{"compound": "VNi5", "system": "(110) film, about 9 Å thick ({311} on the underlying cubic axes), with Pd for the outermost Ni", "method": "GGA-PBEsol", "calculated band gap Eg [eV]": 0.00}